First-principles data

| compound | symmetry | system | functional | remark | result |
|---|---|---|---|---|---|
| (101) surface of α-cristobalite SiO2 with 4.9 Q³ silanols/nm² | - | gain peak (mostly the O-H stretch of weakly hydrogen-bonded OH bonded to Si) in the infrared difference spectrum (after less before, reacting groups only, field normal to the surface, 20 cm-1 line width) of the step O-H* + Ru(EtCp)(dmpd) → O-Ru(dmpd)* + EtCpH (dmpd = 2,4-dimethylpentadienyl), in-plane cell area of 1.6 nm² | r²SCAN+rVV10 | such values missed their lab check in r2SCAN+rVV10; the product may have lower forms | harmonic wavenumber 3414 cm-1 |
| otherwise H-covered Si(110) | - | band of the bend of SiH bonded to three Si (6 modes per cell) beside the reacting site before the step SiHCl3(g) → SiCl3* + H* (at two bonded surface atoms (bare Si and bare Si)), 1.3 nm² cell | PBEsol | - | harmonic wavenumber (intensity-weighted mean) 588 cm-1 |
| otherwise hydrogen-terminated Ge(110) surface | - | band of the Ge-H stretch of GeH bonded to three Ge (2 modes per cell) beside the reacting site before the step Si2H6(g) → Si2H5* + H* (at two bonded surface atoms (bare Ge and bare Ge)), in-plane cell area of 1.4 nm² | PBEsol | - | harmonic wavenumber (intensity-weighted mean) 1971 cm-1 |
| hydroxylated (-111)-oriented monoclinic HfO2 surface with 2.3 × 10¹⁴ terminal and 2.3 × 10¹⁴ bridging OH per cm² | - | band of the bend of OH bonded to two Hf (the highest in wavenumber of 3 such; 2 modes per cell) at the reacting site before the step O-H* + HfCp2Cl2 → O-Hf(C5H5)2Cl* + HCl, in-plane cell area of 1.3 nm² | r²SCAN+rVV10 | such values missed their lab check in r2SCAN+rVV10; other bonds also changed, which the equation doesn't show | harmonic wavenumber (intensity-weighted mean) 830 cm-1; harmonic wavenumber with D in place of H 616 cm-1 |
| H2S/zb-ZnS(110) (one molecule per top-layer Zn, 1/3 dissociated into SH and H) | - | band of the antisymmetric C-H stretch of CH3 bonded to Si (6 modes per cell) at the reacting site after the step S-H* + SiMe3(NMe2) → S-SiMe3* + HNMe2, in-plane cell area of 1.2 nm² | r²SCAN+rVV10 | the product may have lower forms | harmonic wavenumber (intensity-weighted mean) 3102 cm-1; anharmonic wavenumber (Morse estimate) 2974 cm-1; harmonic wavenumber with D in place of H 2294 cm-1 |
| adsorbate-free Ir(111) | - | band of the C-C stretch of CH bonded to two C and Co (the lower in wavenumber of 2 such; one mode per cell) at the reacting site after the step CoCp(CO)2 → Co(C5H5)(CO)* + CO*, in-plane cell area of 1.0 nm² | PBEsol | such values missed their lab check in r2SCAN+rVV10; the product may have lower forms | harmonic wavenumber 1124 cm-1 |
| O/Ru(0001) at θ = 1/4 ML, hcp hollow sites, (2×2) | - | band of the antisymmetric deformation of CH3 bonded to Ru (2 modes per cell) at the reacting site after the step Pt(MeCp)Me3 → Pt(MeCp)Me2* + Me*, in-plane cell area of 1.0 nm² | PBEsol | such values missed their lab check in r2SCAN+rVV10; the product may have lower forms | harmonic wavenumber (intensity-weighted mean) 1350 cm-1 |
| (0001)-oriented β-Si3N4 with 6.0 NH2 and 6.0 NH surface species per nm² | - | band of the rock of NH2 bonded to Si (6 modes per cell) at the reacting site before the step N-H* + HfBr4 → N-HfBr3* + HBr, in-plane cell area of 1.5 nm² | r²SCAN+rVV10 | such values missed their lab check in r2SCAN+rVV10 | harmonic wavenumber (intensity-weighted mean) 880 cm-1; harmonic wavenumber with D in place of H 708 cm-1 |
| adsorbate-free Rh(111) | - | band of the bend of CH bonded to two C and Rh (the 2nd highest in wavenumber of 6 such; one mode per cell) at the reacting site after the step RuCp2 → Ru(C5H5)* + C5H5*, in-plane cell area of 1.0 nm² | r²SCAN+rVV10 | such values missed their lab check in r2SCAN+rVV10; the product may have lower forms | harmonic wavenumber 1247 cm-1; harmonic wavenumber with D in place of H 973 cm-1 |
| adsorbate-free Mo(110) | - | band of the Si-H stretch of SiH bonded to four Mo (one mode per cell) at the reacting site after the step SiH3* → SiH2* + H* (earlier: SiH4 dissociates at its bond to H), in-plane cell area of 1.1 nm² | rev-vdW-DF2 | such values missed their lab check in r2SCAN+rVV10; the product may have lower forms | harmonic wavenumber 2111 cm-1 |
| wurtzite gallium mononitride | P63mc | S–vacancy complex (S_{N}–V_{Ga}), charge -2, Cs symmetry, local vibrational mode: the highest of 4, mainly a stretch of Ga-S, in a phonon gap | HSE06 at r²SCAN's lattice | its lab check passed, but had no case like this | harmonic wavenumber 401 cm-1 |
| zinc-blende GaAs | F-43m | Zn on Ga's site next to interstitial Li, charge 0, C2v symmetry, local vibrational mode: the 3rd highest of 3 | r²SCAN | - | harmonic wavenumber 363 cm-1; harmonic wavenumber (64-site cell, one k-point) 354 cm-1; harmonic wavenumber (⁶Li in place of ⁷Li at the defect's Li) 388 cm-1 |
| 4H-carborundum | - | Ga–Si complex (Ga_{Si}–Si_{C}), 4H polytype, charge 0, Cs symmetry, local vibrational mode: the highest of 2, in a phonon gap | r²SCAN | its lab check passed, but had no case like this | harmonic wavenumber 675 cm-1; harmonic wavenumber (³⁰Si in place of ²⁸Si at the defect's Si) 665 cm-1 |
| amorphous InGaZnO4 with 6.9 OH per nm² | - | band of the symmetric Ga-C stretch of CH3 bonded to Ga (one mode per cell) at the reacting site before the step O-GaMe2* + H2O → O-GaMe(OH)* + CH4 (earlier: GaMe3 binds at O-H and loses Me as CH4), 1.2 nm² cell | rev-vdW-DF2 | such values missed their lab check in r2SCAN+rVV10; one small patch, and a learned potential made the glass | harmonic wavenumber 515 cm-1 |
| zinc-blende cadmium(II) telluride | F-43m | Cl–H complex (Cl_{Te}–H_{i}), charge 0, Cs symmetry, local vibrational mode: the 3rd highest of 4, a bend or wag of H across its bonds to Cd and Cd | HSE06 at r²SCAN's lattice | - | harmonic wavenumber (64-site cell, one k-point) 443 cm-1 |
| theta-aluminum(III) oxide | - | Hf–H complex (Hf_{Al}–H_{i}), charge -2, Cs symmetry, local vibrational mode: the 3rd highest of 3 | PBEsol at r²SCAN's lattice | - | harmonic wavenumber (100-site cell, one k-point) 1230 cm-1 |